Formula  Symmetry  System  Functional  Result
CoCuAl2  P4/mmm  -  PET-OMat-S (machine-learned potential)  arithmetic mean of the Voigt and Reuss shear moduli 66.28 GPa; polycrystalline Young's modulus (Hill) 171.8 GPa; elastic tensor component C11 192.6 GPa; elastic tensor component C12 115.9 GPa; elastic tensor component C13 120.9 GPa; elastic tensor component C33 164.1 GPa
CdGePAs  R3m  uniaxially strained by -2% along [0001]  PBEsol  computed bandgap energy 0.0 eV